DFT results

Compound & Functional & Remark & Adatom adsorption energy, E$_{ads}$ = E(slab+atom) − E(slab) − E(atom) [eV] \\
\hline
single V adatom on the W(100) surface & GGA-PBEsol & the same calculation in r2SCAN+rVV10 missed its lab check on metal adatoms & -6.197 \\
single Pd adatom on the Rh(100) surface & RPBE & the same calculation in r2SCAN+rVV10 missed its lab check on metal adatoms & -3.111 \\
a single Co adatom on Ta(110) with Si in a quarter of its top layer & GGA-PBEsol & the same calculation in r2SCAN+rVV10 missed its lab check on metal adatoms; the adatom is metastable, as it's lower once it enters or rearranges the surface; probably depends on the cell's size; the added element's arrangement is assumed & -5.826 \\
isolated Co_ad on Cu(111) with a 1/4 ML I adlayer & RPBE & the same calculation in r2SCAN+rVV10 missed its lab check on metal adatoms; the added element's arrangement is assumed & -3.026 \\
a single Mo adatom on TiN(111), with a full layer of NH in the places of the next N & r2SCAN+rVV10 & this method missed its lab check on metal adatoms; a lower site may have been missed; the adatom is metastable, as it's lower once it enters or rearranges the surface; it has partly or wholly broken a bond of the surface; an idealized termination & -3.762 \\
single Fe adatom on the Au(100) surface & r2SCAN+rVV10 & this method missed its lab check on metal adatoms & -3.787 \\